Calculated properties

[RPBE+D3] ordered Ge0.25Si0.75O2 (Immm, No. 71): volume per atom = 8.4 A^3/atom